Calculated properties

Task: estimate the r2SCAN+rVV10 result for Si(100)-(2×1) surface with every dimer terminated by one H per atom, loaded with 1.7 HCl/nm² (1.18 nm² surface cell) (remark: a rebuilt layer, which a real surface needn't reach; from a provisional projection).
Answer: initial-state average ICOHP of the back bonds to Si left unbroken, for surface Si that gains 1 added Cl neighbours -5.35 eV and average back-bond ICOHP to Si after surface modification (unbroken bonds, surface Si with 1 added Cl) -5.32 eV